Computed values

Al5BO9 in Cmc2_1, No. 36, (100) face by G0W0@r²SCAN, with the vacuum from r²SCAN -> quasiparticle ionisation energy (IE) from G_0W_0 10.02 eV, EA (G0W0) 1.69 eV
orthorhombic S2Si by r²SCAN+rVV10 -> formation enthalpy -0.75 eV atom⁻¹ [experiment: formation enthalpy = -250.6 kJ/mol, or -0.8658 eV/atom (298 K)]
Hf2MnRe3 in P6_3/mmc, No. 194, double counting: fixed, kelvin: 600 by r²SCAN+DMFT at 600 K with a fixed double counting -> magnetic-ion PDOS normalized to the total DOS at the poorer DMFT gap edge (0 when the gap is absent or determined by a wide band) 0.00 %
Mg2SSe in R-3m, No. 166 by r2SCAN -> modulus of rigidity (G) 51 GPa, elastic modulus 124 GPa
Ga2O5Sr2 in Pbam, No. 55 by r²SCAN+rVV10 -> formation enthalpy -2.60 eV atom⁻¹
CeN in Fm-3m, No. 225, (100) face by r2SCAN -> surface energy γ 0.90 J/m^2
GeO6SrTe in P312, No. 149 by a search for surface states (r²SCAN) -> computed band gap narrowing due to unoccupied surface states 0.06 eV, computed extent of occupied surface states into the band gap 0.29 eV, computed combined extension of occupied and unoccupied surface states into the gap 0.35 eV
HgIr2Tb2 in C2/c, No. 15, (010) face by r2SCAN -> surface energy γ 1.26 J/m^2
Ge3HoNi in Cmmm, No. 65, (131) face by r2SCAN -> adsorption energy of intact NH3 (r²SCAN) -1.08 eV
O32Si7SnZn16 in I-4, No. 82 by r²SCANh -> formation enthalpy -2.19 eV atom⁻¹
BiTe2Tl in R-3m, No. 166, (21-34) face by r²SCAN+rVV10 -> surface energy γ 0.41 J/m^2
YRhGe in Pnma by r2SCAN -> K_0 127 GPa